{"formula": "amorphous InGaZnO4 (a-InGaZnO4)", "case": "O atom (bonded to 1 In, 1 Ga and 2 Zn; 2.96 Å from the defect) at an O vacancy (charge +2; the missing O was bonded to 1 In, 1 Ga and 2 Zn; nearest metals Zn at 1.9 Å, Ga at 2.0 Å, Zn at 2.4 Å, In at 2.5 Å and Ga at 3.2 Å)", "xc": "r2SCAN meta-GGA", "remark": "such values missed their lab check; a learned potential made the glass", "¹⁷O quadrupolar coupling constant C_Q [MHz]": 2.68, "electric-field-gradient (EFG) asymmetry η": 0.77}
{"formula": "Ir", "sg": "Fm-3m", "case": "kink in the A step (close-packed, with a square microfacet) on the (111) surface, unreconstructed, from the vicinal (15 13 23) surface with kinks 12.2 Å apart and terraces 8.9 Å wide, mean over the Ir atoms with 7 neighbours within 3.25 Å", "xc": "GGA-PBEsol", "z − z_bulk (z along the outward normal of the vicinal surface) [angstrom]": -0.15, "mean bond strain with respect to the bulk crystal [%]": -2.3, "occupied d-band center relative to the Fermi level [eV]": -2.88}